{"compound": "InGaZnO4 (amorphous, quench rate = 3 K/ps)", "system": "O atom (bonded to 1 In, 1 Ga and 1 Zn at 1.84 to 2.07 Å), defect-free, quenched sample 2", "method": "HSE06 on r2SCAN geometries", "remark": "such values missed their lab check; a learned potential made the glass", "quadrupole coupling C_Q of ¹⁷O [MHz]": 4.48}